* interstitial O near the interface of SiO2 on 4H-SiC(11-20), 0.4 Å into the amorphous SiO2 from interface 2, bonded to 1 C + 2 Si at charge 0, bonded to 2 Si at charge -2: hybrid DFT (HSE06) (remark: one site in one model; its rebonding leaves an atom further out short of a bond; its depth differs with its charge; this method missed its lab check) effective correlation energy U (charge -1) 0.14 eV